Computed values

Compound; Symmetry; System; Functional; Remark; Density of states within about 0.2 eV of the Fermi energy [states/eV per atom]
platinum germanide (Pt3Ge); I4/mcm, no. 140; at 6 GPa; revTPSS; doubtful: the average over energy may be far from the value at the Fermi level itself, and can even change the other way; 0.249
intermetallic ScPd2Ga4; R-3m, no. 166; -; r2SCAN; -; 0.321